DFT results

According to LDA, a (111)-oriented Sc2CrH6 surface in Fm-3m (d_slab = 15.0 Å) has an ionization potential of 3.41 eV.
According to PBEsol, a niobium-for-hafnium substitution in HfTi5AlC3 in R3m (1/4 substitution) has a density of states within about 0.4 eV of the Fermi level of 0.513 states/eV per atom.
According to LDA, a (001) slab of Ge (germanium) in P4_2/mnm (10.0 Å film with H-terminated surfaces) has an ionization potential of 5.09 eV.
At the r2SCAN level, a neutral vacant magnesium site in MgHgS2 in R-3m (28-atom host supercell, chemical potentials taken from the elemental phases) shows a formation energy of 6.27 eV.
At the r2SCAN+SOC level, the (11-20) surface of Mg4Pd2GaAl in P-6m2 (10.9 Å film) shows a work function of 4.26 eV.
At the HSE06 level, CuTiGe in Pnma shows a calculated band gap of 0.00 eV.
At the PET-OMat-S (machine-learned potential) level, ZrRuFeSn in P-43m shows a formation energy of -0.38 eV per atom.
At the r2SCAN level, a (0001)-oriented C40 titanium disilicide surface in P6_222 (d_slab = 4.4 Å) shows a mean distance to the nearest neighbour of 2.477 Å, a distance between the film's outermost nuclei of 2.225 Å and a shortest distance between two atoms of 2.448 Å.
According to r2SCAN, a (010)-oriented Pd5Au surface in C2/m (d_slab = 4.1 Å) has a mean distance to the nearest neighbour of 2.670 Å, a distance between the film's outermost nuclei of 2.631 Å and a shortest distance between two atoms of 2.630 Å.
At the PBEsol level, the neutral neptunium self-interstitial in NpAs2 (neptunium diarsenide) in P4/nmm (24-atom host supercell) shows a largest shift of a host atom of 0.298 Å.
According to LDA, a (100)-oriented GaAl4PSb4 surface in Imm2 (d_slab = 8.5 Å) has an ionization potential of 5.18 eV.
At the HSE06+D3(BJ) level, Br substituting for Cl in ThSe2Cl2 in C2/m (1 in 12) shows a calculated widest gap near the Fermi level of 1.849 eV and a calculated gap between filled and empty levels of 1.849 eV.